| Formula | Symmetry | Case | Theory | Remark | Result |
|---|---|---|---|---|---|
| IrInO4 | P2/c | (001) surface, 7.9 Å film | HSE06 | doubtful | computed direct gap Eg,dir 0.480 eV |
| Ti₂Pd₅ | P-1 | neutral missing Pd atom (next to 9 Pd and 3 Ti), 28-atom supercell | r2SCAN | - | mean outward relaxation of the nearest neighbours around the defect -0.051 angstrom; maximum host-atom displacement Δr_max 0.132 angstrom |
| V₂Fe₃Al | - | slab model of the (101) surface, approximately 11 Å thick, {310} in cubic notation, with cobalt replacing the outermost iron | r2SCAN | doubtful | magnetic moment per atom 0.19 μB/atom |
| BaSnS₃ | C2/m | - | WC | - | computed band gap Eg 1.67 eV |
| CaLaZn | I4mm | (100) surface, 7.2 Å film | HSE06 | - | D(E) averaged from about 0.2 eV below to about 0.2 eV above EF 0.745 states/eV per atom |
| Mg3HfPd4 | P4/mmm | neutral Mg-on-Pd antisite (next to 8 Mg and 6 Pd), 32-atom cell, from the pure elements | PET-MAD-S 1.6 (machine-learned potential) | - | defect formation energy 1.52 eV |
| KTlCu₂Cl₄ | I222 | - | PET-OMat-S (machine-learned potential) | without LO-TO splitting | highest-frequency Γ mode without LO–TO splitting 377 cm^-1 |
| TiPd₅Cu₂ (100) surface | I4/mmm | 7.9 Å thick layer | HSE06 | - | E_vac − EF 4.50 eV |